{"formula": "WOF3 on Si-terminated tetragonal WSi2(112)", "xc": "rev-vdW-DF2", "remark": "some starts fell apart, so it may be short-lived", "shortest bond from adsorbate W to surface W [angstrom]": 2.53, "nearest-neighbour W_ads–Si_surf distance [angstrom]": 2.66, "nearest-neighbour F_ads–Si_surf distance [angstrom]": 1.76, "nearest-neighbour O_ads–Si_surf distance [angstrom]": 1.72, "length of the longest W-F bond within the adsorbed species [angstrom]": 2.24, "W–O bond length in the adsorbate [angstrom]": 1.87}
{"formula": "W(CH3)5 adsorbed on W(110)", "xc": "rev-vdW-DF2", "remark": "some starts fell apart, so it may be short-lived", "shortest bond from adsorbate W to surface W [angstrom]": 2.60, "nearest-neighbour C_ads–W_surf distance [angstrom]": 2.25, "nearest-neighbour H_ads–W_surf distance [angstrom]": 1.99, "length of the longest W-C bond within the adsorbed species [angstrom]": 2.48, "length of the longest C-H bond within the adsorbed species [angstrom]": 1.18, "W–H bond length in the adsorbate [angstrom]": 2.03}